First-principles data

* GaAlO3 (R-3, No. 148), R-3 ordered phase, 38% dissimilar pairs: LDA (remark: doubtful: it includes the strain energy of another functional's geometry) energy per atom referenced to the R32-ordered phase with 75% unlike pairs -4.015 meV atom⁻¹
* ScAlO3 (R3, No. 146), R3 ordered phase, 62% dissimilar pairs: PBE (remark: doubtful: it includes the strain energy of another functional's geometry) energy per atom referenced to the R32-ordered phase with 75% unlike pairs -1.194 meV atom⁻¹